DFT results

HSE06 run on Zn13Sb2O16F4 [No. 82] finished: net magnetization = 0.00 μB per atom
r²SCAN run on Ce4NiSb4 [P-43m] finished: shear elastic modulus = 34 GPa, Young's modulus = 86 GPa
G₀W₀@r2SCAN (with r2SCAN's spin-orbit coupling added) run on As2S7 [No. 44] finished: minimum vertical band gap from one-shot GW with spin-orbit coupling = 3.14 eV, calculated Eg,dir − Eg (G0W0+SOC) = 0.31 eV
r²SCAN run on Hf3BaN4 [No. 166] finished: density ρ = 11.21 g cm⁻³, decomposition energy (negative if stable) = 58 meV per atom, E_coh = 6.72 eV atom⁻¹, density of states at the Fermi level = 0.26 per eV per atom
r²SCAN run on (1 1 1) Pt6IrGe surface [No. 225] finished: surface energy σ = 1.55 J/m2
HSE06 run on C3HB2N2 [No. 164] finished: calculated band gap Eg = 3.08 eV
r2SCAN+U run on fresnoite-type V3Tl2O8 finished: density ρ = 5.29 g cm⁻³, decomposition energy (negative if stable) = -16 meV per atom
r²SCAN run on (0 0 1) OsReLaSi2 surface [No. 119] finished: surface energy σ = 1.42 J/m2
r²SCAN run on Mg2TiO3 [P-6m2] finished: density ρ = 4.27 g cm⁻³, decomposition energy (negative if stable) = 88 meV per atom, E_coh = 5.60 eV atom⁻¹
the study of a defect (r2SCAN, against HSE06's band edges, with one trapped carrier's self-interaction removed) run on K2S3O6 [No. 62], substitutional P impurity at the S site (PS) finished: defect formation energy at mid-gap under the most favorable growth conditions = 0.62 eV
the study of a defect in DD-RSH-CAM (with r2SCAN+rVV10's lattice and size correction) run on Al2Be7P2S4Cl6 [No. 21], Cl monovacancy (VCl) finished: DD-RSH-CAM depth of the anion-vacancy donor level below the CBM = 0.86 eV, EA − E_VBM of the defect (DD-RSH-CAM) = 4.02 eV, deepest defect level from the nearest band edge (DD-RSH-CAM) = 0.86 eV
band alignment in G0W0 (on r2SCAN's bands) run on PbTiSnO6 [P21/c], (131) surface (remark: about 0.3 eV less on a face of like energy) finished: G₀W₀ ionization energy (IE) of the lowest-energy facet = 8.72 eV, electron affinity χ at the G_0W_0 level = 5.83 eV
HSE06 run on ZrHfCa2O6 [No. 14] finished: static k value = 32.9
r²SCAN run on CdZr16MgC8Te6 [No. 174] finished: atomic volume = 18.3 Å3/atom
r2SCAN+rVV10 run on Cs2La6Te9 [P63/mcm] finished: formation energy per atom = -1.77 eV atom⁻¹
r²SCAN run on orthorhombic CaGeO3 perovskite finished: density ρ = 5.15 g cm⁻³, decomposition energy (negative if stable) = 65 meV per atom, E_coh = 5.37 eV atom⁻¹; vs measured: density 5.17 g/cm³ (perovskite)
a learned potential, on a structure that the potential relaxed and DFT didn't run on Co2Sc2I [No. 194] finished: volume of the MLFF-optimized structure without DFT optimization = 20.03 Å3/atom, MLFF formation energy E_form of the MLFF-optimised structure without DFT re-optimisation = -0.498 eV atom⁻¹, ML-potential decomposition energy (negative if stable, structure relaxed by the potential and not by DFT) = 158 meV per atom
r2SCAN+D4 run on CdBiO2Br [No. 38] finished: formation energy per atom = -1.29 eV atom⁻¹
r²SCAN run on (1 0 1) VBa3O5 surface [No. 130] (remark: on (101), next to Ba and O) finished: r2SCAN dissociative adsorption energy of H2 (adjacent fragments) = -0.99 eV
HSE06 run on MgLa2O4 [No. 129] finished: formation energy per atom = -3.24 eV atom⁻¹
HSE06 run on SnCu2Cs2O4 [No. 15] finished: calculated band gap Eg = 3.13 eV
r²SCAN run on Sc2O2Se [No. 62] finished: density ρ = 4.31 g cm⁻³, decomposition energy (negative if stable) = -7 meV per atom, E_coh = 6.49 eV atom⁻¹
HSE06 run on ZrZn2Rb2SeS4 [No. 63] finished: calculated minimum direct band gap = 0.98 eV, bandgap calculated with spin–orbit coupling (SOC) = 0.93 eV
r²SCAN run on (10-10) NiAs-type PtSb surface [No. 194] (remark: on (10−10), nearest to Pt) finished: r2SCAN H2S(g) dissociative chemisorption barrier = 0.37 eV, activation barrier Ea for H2S(ads) dissociation calculated with the r2SCAN functional = 0.52 eV, ETS for H2S dissociation in r2SCAN = 0.37 eV
r2SCAN+rVV10 run on Li2(NH3)Te [P21/c], (001) surface finished: depth of the conduction band minimum below the vacuum level in semilocal DFT = -0.45 eV, ionization potential (semilocal DFT) = 2.55 eV
r²SCAN run on In2Pd2Ni4N [No. 139] finished: formation energy per atom = -0.21 eV atom⁻¹
r2SCAN+rVV10 run on CuIn31P31At [Cm] finished: formation energy per atom = -0.32 eV atom⁻¹
r²SCAN run on Fe2TaN3 [Cmc21] finished: density ρ = 7.81 g cm⁻³, decomposition energy (negative if stable) = 154 meV per atom, E_coh = 5.76 eV atom⁻¹
r²SCAN run on (1 0 0) Ti3MgN surface [No. 221] (remark: on the MgTi side of (100), O next to Mg and Ti, H to Ti) finished: activation barrier Ea for H2O(ads) dissociation calculated with the r2SCAN functional = 0.39 eV, ETS for H2O dissociation in r2SCAN = -0.4 eV
r2SCAN+rVV10 run on GaYSrGeO6 [No. 7] finished: formation energy per atom = -2.79 eV atom⁻¹
r²SCAN run on Ti9Zn6Sn2N6 [P-1], (001) surface finished: surface energy σ = 0.57 J/m2
r²SCAN run on (0 0 1) Hf4Sc3N8 surface [No. 12] finished: surface energy σ = 1.36 J/m2